Calculations on a Hf atom (bonded to 5 O at 1.94 to 2.35 Å; 1.9 Å from the defect's centre; 1.3 Å into the monoclinic HfO2 from the interface) at an O vacancy (charge -1; spin moment 1 μB; 2.5 Å into the monoclinic HfO2 from the interface) in a stack of monoclinic-phase (001) HfO₂ on top of a-SiO₂ with PBEsol ΔSCF on HSE06 geometries (remark: atoms' shifts narrowly missed their lab check; one small model of the interface; the frozen core made Hf's shifts 21% too large in test molecules) yield a Hf 4f initial-state BE shift relative to the average for atoms inside pristine monoclinic HfO₂ of -0.98 eV and a final-state contribution to the Hf 4f core-level shift relative to the average line inside defect-free monoclinic HfO₂ of -0.59 eV.